DFT results

crystal  theory  remark  result
cubic Ir(110)/trigonal Ti2O(01-11)  r2SCAN+rVV10  -  ideal work of separation (W_sep) 5.04 J m-2; minimum distance across the interface d_min 2.38 Å; contact potential across the interface 1.31 eV
WC-type ZrTe(10-10)/antiferroelectric PbZrO3(001)  r2SCAN+rVV10  this method failed a lab check: work of separation  ideal work of separation (W_sep) 0.371 J m-2
orthorhombic SnS(100)/hexagonal MoTe2(0001)  r2SCAN+rVV10  -  ideal work of separation (W_sep) 0.391 J m-2; minimum distance across the interface d_min 3.58 Å; interface dipole -0.0521 eV
P4/nmm HfSiS(001) on R-3 ZnTiO3(10-14)  r2SCAN+rVV10  this method failed a lab check: work of separation  ideal work of separation (W_sep) 0.400 J m-2
rhombohedral RbPrSe2(10-14)/hexagonal MoTe2(0001)  r2SCAN+rVV10  -  ideal work of separation (W_sep) 0.327 J m-2; minimum distance across the interface d_min 3.72 Å; interface dipole -0.237 eV
I4/mmm In(110) on P63/mcm Sc5Si3(0001), fit 2  r2SCAN+rVV10  -  ideal work of separation (W_sep) 2.15 J m-2; minimum distance across the interface d_min 2.75 Å; contact potential across the interface 1.61 eV
tetragonal SrO2(001)/cubic TiPtGe(110)  r2SCAN+rVV10  -  ideal work of separation (W_sep) 4.22 J m-2; minimum distance across the interface d_min 1.73 Å; interface dipole -1.54 eV
tetragonal Rb2HgO2(101)/cubic GaP(100), fit 2  r2SCAN+rVV10  -  ideal work of separation (W_sep) 0.813 J m-2; minimum distance across the interface d_min 1.87 Å; interface dipole -3.42 eV
hexagonal Si3N4(10-10)/TiO2(100) [P4_2/mnm], fit 2  r2SCAN+rVV10  -  ideal work of separation (W_sep) 1.45 J m-2; minimum distance across the interface d_min 1.68 Å; interface dipole 1.49 eV
trigonal CaMg2As2(10-11)/triclinic Mg2V2O7(010)  r2SCAN+rVV10  -  ideal work of separation (W_sep) 0.736 J m-2; minimum distance across the interface d_min 1.99 Å; interface dipole -0.998 eV
R-3m KLaTe2(10-14) on P42/mnm SnO2(100)  r2SCAN+rVV10  -  ideal work of separation (W_sep) 1.02 J m-2; minimum distance across the interface d_min 2.35 Å; interface dipole -1.38 eV
cubic Fe(110)/orthorhombic ScAlN2(110) [wurtzite (10-10)]  r2SCAN+rVV10  this method failed a lab check: work of separation  ideal work of separation (W_sep) 2.62 J m-2
trigonal Sb2Te(0001)/hexagonal LiPd(0001)  r2SCAN+rVV10  -  ideal work of separation (W_sep) 1.47 J m-2; minimum distance across the interface d_min 2.58 Å; contact potential across the interface -1.18 eV
Cmc21 Si2N2O(110) on I4/mmm Li2CN2(101)  r2SCAN+rVV10  -  ideal work of separation (W_sep) 1.81 J m-2; minimum distance across the interface d_min 1.78 Å; interface dipole 1.66 eV
Cmcm BaZnOS(110) on R3m InSe(0001), fit 2  r2SCAN+rVV10  -  ideal work of separation (W_sep) 0.396 J m-2; minimum distance across the interface d_min 2.61 Å; interface dipole 0.371 eV
cubic HoTl(100)/hexagonal Zr(0001), fit 4  r2SCAN+rVV10  -  ideal work of separation (W_sep) 2.78 J m-2; minimum distance across the interface d_min 2.91 Å; contact potential across the interface -0.900 eV